orthorhombic Mg2PdO4 (Cmmm)
functional: PBEsol
E_f: -1.82 eV atom⁻¹

trigonal Sc3AsS2 (P-3m1)
functional: PBEsol
single-crystal elastic constant C33: 158.4 GPa
single-crystal elastic constant C44: 84.37 GPa
unscreened plasma energy averaged over polarisation directions: 4.911 eV
intraband plasma frequency ωp (E ∥ ab): 5.155 eV
Drude plasma energy ħω_p along the c axis: 4.383 eV
⟨ρλ⟩ (orientational average): 13.20 10⁻¹⁶ Ω m²

BaSn2Te3 (P-3m1)
functional: r²SCAN
E_f: -0.82 eV atom⁻¹

rhombohedral ordered In0.5Ga0.5P0.25As0.75 (R3m), at a pressure of 2 GPa
functional: r²SCAN
cell parameter a: 4.082 angstrom
unit-cell edge length c: 40.31 angstrom
calculated density: 5.352 g cm⁻³
mean distance to the closest neighbouring atom: 2.464 angstrom
shortest In–neighbor distance in the first coordination shell: 2.535 angstrom
distance from indium to the furthest atom in its first coordination sphere: 2.613 angstrom

cubic YAg5 (F-43m)
functional: r²SCAN-L
electronic DOS in a window of about ±0.2 eV centered on the Fermi energy: 0.595 states/eV per atom

SOCl2 (P21/m), at 4 GPa
functional: optB88-vdW
remark: doubtful: it relaxed to a cell whose proportions differ from the given one's by over 8%
softest optical mode frequency at q = 0 (negative if unstable): 77.29 cm⁻¹

monoclinic ordered Cd0.4Hg0.6S0.2Se0.2Te0.6 (Cm)
functional: r²SCAN
maximum phonon frequency at Γ (simulation cell): 258.9 cm⁻¹
enthalpy of mixing ΔH_mix from the Cm end members Cd5SSeTe3 and Hg5SSeTe3: -2.862 meV/atom

orthorhombic Hf3AlN2 (Immm)
functional: r²SCAN
remark: without LO-TO splitting
highest Γ-point phonon frequency: 543 cm⁻¹

ZrPt5As (P4/mmm)
functional: AM05
electronic DOS in a window of about ±0.2 eV centered on the Fermi energy: 0.392 states/eV per atom

trigonal Sc3C2 (P-3m1), at a pressure of 15 GPa
functional: r²SCAN
V/N: 13.3 Å³ per atom

hexagonal Ti6InSn (P-6m2)
functional: HSE06
electronic DOS in a window of about ±0.2 eV centered on the Fermi energy: 0.511 states/eV per atom

LaCoP (I41md)
functional: HSE06
remark: doubtful: a missing or small moment may come from starting with too little spin, or none
electronic DOS in a window of about ±0.2 eV centered on the Fermi energy: 0.500 states/eV per atom

tetragonal CuHg2AlS4 (I-42m)
functional: r²SCAN+SOC
electron band mass: 0.12 m_0

monoclinic Zr2P2O (C2/m), -3% (100) biaxial strain
functional: HSE06
computed VBM–CBM gap: 0.00 eV

cubic AgTlInAlF6 (F-43m)
functional: HSE06
V/N: 15.9 Å³ per atom

rhombohedral ordered Sc0.4In0.4Al0.2N (R3m)
functional: HSE06
cell parameter a: 3.171 angstrom
unit-cell edge length c: 38.47 angstrom
calculated density: 6.194 g cm⁻³
mean distance to the closest neighbouring atom: 2.210 angstrom

SrRh2SiAs (I4mm)
functional: HSE06
electronic DOS in a window of about ±0.2 eV centered on the Fermi energy: 0.355 states/eV per atom

monoclinic Mn3BiI3 (Pm)
functional: HSE12s
remark: not the ground state; doubtful: it relaxed to a cell whose proportions differ from the given one's by over 8%
largest local magnetic moment (spin contribution): 4.787 μ_B

tetragonal Sc2AsSe (P4/mmm)
functional: PBEsol
electronic DOS in a window of about ±0.2 eV centered on the Fermi energy: 0.389 states/eV per atom
average Fermi velocity: 6.287 10⁵ m/s
Voigt–Reuss–Hill shear modulus: 58.78 GPa
modulus of elasticity (Hill average): 145.7 GPa
single-crystal elastic constant C11: 165.4 GPa
single-crystal elastic constant C12: 85.53 GPa

orthorhombic Be2C3 (Pnnm)
functional: r²SCAN
mh* (harmonic average over directions): 0.892 m_0

hexagonal BI3 (P63/m), at a pressure of 6 GPa
functional: HSE06+D3
softest optical mode frequency at q = 0 (negative if unstable): 49.04 cm⁻¹

InAl5AsSb5 (P3m1)
functional: B1WC
computed minimum direct energy gap: 1.325 eV

W3Rh (Immm)
functional: PBEsol+DMFT
largest screened d-shell local moment in the paramagnetic phase: 0.111 μ_B
maximum instantaneous local moment of a d shell: 1.286 μ_B
mass enhancement factor: 1.052

KAgO2 (C2/c)
functional: r²SCAN
V/N: 19.7 Å³ per atom